DFT results

| Formula | Case | Functional | Remark | Result |
|---|---|---|---|---|
| amorphous Si22.4B13.1O64.5 | - | r2SCAN+rVV10 | a learned potential made the glass | harmonic specific heat at 100 K 0.287 J/g·K; harmonic specific heat at 150 K 0.436 J/g·K; harmonic specific heat at 200 K 0.565 J/g·K; harmonic specific heat at 250 K 0.678 J/g·K; harmonic specific heat at 300 K 0.775 J/g·K; harmonic specific heat at 400 K 0.929 J/g·K |
| amorphous GeO2 | Nb(Ge), site-averaged | HSE | this method missed its lab check; a learned potential made the glass; only 2 of 6 sites gave a value | vertical level position in the gap measured from E_V, charge change +1 to 0 5.37 eV; E_C − E_t, vertical transition +1 → 0 -0.20 eV |